Computed values

Compound, Case, Theory, Remark, "Standard deviation σ of the entire In, Ga and H hyperfine pattern in ESR [mT]", "Standard deviation of the full EPR spectrum due to In, Ga and H hyperfine splittings excluding the largest-contributing nucleus [mT]", Participation ratio (PR) of the spin density as a fraction of a roughly 170-atom cell
underdense amorphous InGaZnO4 of density 5.24 g/cm³, "interstitial H (charge 0; as H on metal; nearest metals Zn at 1.7 Å, In at 2.2 Å, Zn at 2.5 Å, Ga at 2.8 Å and In at 3.1 Å)", r2SCAN, not checked against measurements; a learned potential made the glass; the structure isn't a minimum in HSE06; this form is never the stable one in HSE06, 17.7, 12.3, 0.048